DFT results

Formula & Space group & System & Theory & Result \\
\hline
Ag₆Au₂Sb & - & slab cut parallel to the (010) plane, about 13 Å thick (on the ordered crystal's own axes), with Cd for the outermost Ag & PBEsol & average nearest-neighbor distance 2.853 Å; vertical distance between the top and bottom atoms 12.16 Å; distance from a substituted site to the nearest host atom in the film 2.842 Å \\
Al₄NiPt₄Ru₃ & Cm & Au atom occupying a Pt lattice site (next to 3 Al and 5 Ru), 1 in 12 & r2SCAN & substitutional energy 0.92 eV \\